First-principles data

With DFT (PBEsol), we obtain for Cr5P4I4 (space group #156) (+2% biaxial strain in the (0001) plane) a net moment of 0.98 μB per atom. With DFT (PBEsol), we obtain for In3Al2BN6 (space group #8) a calculated smallest direct gap of 0.964 eV.